DFT results

crystal; space group; theory; density of states within about 0.2 eV of the Fermi energy [states/eV per atom]
SrMg2CuGa; #107; HSE06; 0.567
BaAu4Sb; F-43m; optB88-vdW; 0.348